formula & case & theory & remark & result \\
\hline
reaction MoCp2* + O* → Mo(Cp)* + cyclo[CH(O)CHCHCHCH]* on Mo(110) & - & optB88-vdW//rev-vdW-DF2 & this method puts whole depositions too far uphill & reaction energy with each species adsorbed separately 1.59 eV \\
methylated a-SiO$_{2}$ slab modeling SiOCH, bearing 2.8 Si-CH$_{3}$ groups and 1.4 OH groups per nm² & reaction PH3 → PH2* + H* (with the H going to the surface's O, opening one of the surface's Si-O bonds), 1.45 nm² supercell & ωB97M-V//r2SCAN+rVV10 & not checked against measurements; one patch of a glass that a learned potential made; the slab may have a lower form & energy of the adsorbed products relative to the separated reactants 1.39 eV \\